{"compound": "monoclinic As1 K1 S1 Se1", "space_group": "Cc", "method": "DFT-HSE06", "calculated band gap [eV]": 2.27}